According to hybrid DFT (HSE06), a random solid solution of Zr(O0.75S0.25)2 (P21/c) (remark: The cell didn't keep the structure that is given, since its atoms moved up to 1.5 Å from their sites, so its values are those of a distorted form) has a calculated band gap of 2.85 eV.
At the hybrid DFT (HSE06) level, an Al vacancy paired with Mg on the Al site in theta-aluminum(III) oxide (remark: Mg_Al–v_Al can rearrange into a lower defect) shows a binding energy (positive if they attract) (between neutral defects) of 0.11 eV.
At the r2SCAN with HSE06 band edges level, Si on the Al site in orthorhombic ordered Sc0.5Al0.5N (Pmc21) (in the growth environment that most promotes this defect) shows a formation energy with Fermi level at valence band top (charge +1) of -2.88 eV and a formation energy with Fermi level at valence band top (charge -1) of 5.06 eV.
According to r2SCAN+rVV10 with HSE06 band edges, F on the Se site in monoclinic AgAuTeSe3 (P21/m) (2e site (0.4, 0.25, 0.35)) has a unpaired electrons (charge +1) of 0.00 and a unpaired electrons (charge 0) of 1.